Compound & System & Method & Remark & Energy per unit length of a shear soliton (FK model) [eV/nm] & Tensile domain-wall energy per unit length in the FK model [eV/nm] & Frenkel–Kontorova soliton width for a tensile wall [nm] \\
\hline
parallel MoS2 bilayer whose stacking order changes from AbA BcB to AbA CaC as one layer slides over the other & under a vertical pressure of 1 GPa, sites lettered from the bottom, anions in capitals & r2SCAN+rVV10 & not checked against measurements & 1.079 & 1.761 & 5.72 \\
antiparallel bilayer ZrSe2 sliding from AbC AcB to AbC BaC stacking & at -2% biaxial strain, sites lettered from the bottom, anions in capitals & rev-vdW-DF2 & not checked against measurements; rough, as the gap is nearly or fully closed; sensitive to the choice of valence shells & 0.629 & 1.009 & 7.07 \\
a parallel bilayer of H-MoTe2 sliding from AbA BcB to AbA CaC stacking & at +4% biaxial strain, sites lettered from the bottom, anions in capitals & LDA & not checked against measurements & 0.998 & 1.620 & 3.98 \\
a parallel bilayer of InSe sliding from AbbA BccB to AbbA CaaC stacking & under a vertical pressure of 4 GPa, sites lettered from the bottom, anions in capitals & r2SCAN+rVV10 & not checked against measurements & 1.165 & 1.959 & 3.30 \\
parallel WS2 bilayer whose stacking order changes from AbA BcB to AbA CaC as one layer slides over the other & under a vertical pressure of 8 GPa, sites lettered from the bottom, anions in capitals & optB86b-vdW & not checked against measurements; sensitive to the choice of valence shells & 1.916 & 3.045 & 3.43 \\
antiparallel bilayer SnS2 sliding from AbC AcB to AbC BaC stacking & under a vertical pressure of 4 GPa, sites lettered from the bottom, anions in capitals & rev-vdW-DF2 & not checked against measurements; sensitive to the choice of valence shells & 1.290 & 2.088 & 3.20 \\
R-type BN bilayer whose stacking order changes from Ab Bc to Ab Ca as one layer slides over the other & at +1% biaxial strain, sites lettered from the bottom, anions in capitals & LDA & not checked against measurements & 0.755 & 1.200 & 10.17 \\